GaScCuO4 (space group P2/m) was studied in r²SCAN, where its crystal density equals 5.17 g/cm^3, its energy relative to competing phases equals 59 meV/atom and its cohesive energy equals 5.45 eV atom⁻¹.
Within r2SCAN+rVV10, Sc5Se6S2 (space group P21) is found to have a crystal density of 4.12 g/cm^3, an energy relative to competing phases of 95 meV/atom, a cohesive energy of 5.21 eV atom⁻¹ and a DOS(EF) of 0.34 per eV per atom.
CuBa2P (space group P63/mmc) was studied in r2SCAN+rVV10, where its crystal density equals 4.19 g/cm^3, its energy relative to competing phases equals 122 meV/atom, its cohesive energy equals 3.71 eV atom⁻¹ and its DOS(EF) equals 0.18 per eV per atom.
FeMoTi2 (space group Fm-3m) was studied in r²SCAN, where its crystal density equals 7.02 g/cm^3, its energy relative to competing phases equals 103 meV/atom, its cohesive energy equals 4.99 eV atom⁻¹ and its DOS(EF) equals 1.05 per eV per atom.